Calculated properties

ZrTi2NbSi8 (space group #6), -2% uniaxial strain parallel to [100] | PBE | DOS within ~0.4 eV of E_F 0.354 states/eV per atom | ΔE vs. the undeformed cell 3.762 meV atom⁻¹ | uniaxial stress (+ tensile, − compressive) -4.042 GPa
ordered ReS1.5Te0.5 (space group #44), constrained to the W2S3Te lattice | optB88-vdW | DOS within ~0.4 eV of E_F 0.588 states/eV per atom
Sr2Cu3O4Br2 (space group #139), +1% uniaxial strain parallel to [001] | r2SCAN | DOS within ~0.4 eV of E_F 0.177 states/eV per atom | spin polarisation in the vicinity of the Fermi level 15.22 % | largest local magnetic moment (spin contribution) 0.623 μ_B
W2C (space group Pbcn) | PBE | DOS within ~0.4 eV of E_F 0.477 states/eV per atom
pyrite-type PtSb2 (space group #205) | PBE | DOS within ~0.4 eV of E_F 0.205 states/eV per atom
NbMoS4 (space group #164), -1.6% isotropic strain within the (0001) plane | r2SCAN+rVV10 (remark: doubtful: the average over energy may be far from the value at the Fermi level itself, and can even change the other way) | DOS within ~0.4 eV of E_F 0.334 states/eV per atom
Cr2OSe (space group #115), ferromagnetically ordered | LDA+U | DOS within ~0.4 eV of E_F 0.256 states/eV per atom | spin polarisation in the vicinity of the Fermi level 0.26 % | largest local magnetic moment (spin contribution) 3.473 μ_B
ZrTa2Mo3C6 (space group #10), +2.4% biaxial strain in (001), no Poisson relaxation | PBEsol | DOS within ~0.4 eV of E_F 0.441 states/eV per atom | ΔE vs. the undeformed cell 27.43 meV atom⁻¹ | average of the two in-plane principal stresses (tension taken as positive) 16.00 GPa